Simulation summary

Calculations on an O vacancy (charge +1; the missing O was bonded to 2 In and 2 Zn; nearest metals Zn at 2.0 Å, In at 2.0 Å, In at 2.4 Å, Zn at 2.8 Å and In at 3.4 Å) in amorphous indium gallium zinc oxide with an atomic ratio of In:Ga:Zn = 2:1:3 with hybrid DFT (HSE06) (remark: not checked against measurements; a learned potential made the glass; it may ionize in a larger cell) yield an energy measured from the midpoint of the two neighbouring charge states' energies (never thermodynamically stable if positive) of 0.46 eV.
Calculations on CaNiGeH [P4/nmm] (r²SCAN geometry) with r²SCAN+SOC + Boltzmann transport with a constant relaxation time (remark: the same calculation in r2SCAN missed its lab check on Hall coefficients for a constant mean free path; so anisotropic that a polycrystal's value can lie far from the mean) yield an ordinary Hall coefficient R_0 at 295 K in a weak field parallel to a (negative for electron-like carriers) of 1.96 ×10⁻¹⁰ m³/C, a low-field ordinary Hall coefficient R_H at 295 K for B ∥ c of -0.954 ×10⁻¹⁰ m³/C and a directional mean of the ordinary Hall coefficient for ω_cτ ≪ 1 at 295 K (R_H < 0 for electrons) of 0.985 ×10⁻¹⁰ m³/C.